Calculated properties

## tetragonal PZr3 (120) (space group No. 86)
r²SCAN results
specific surface energy: 1.87 J/m^2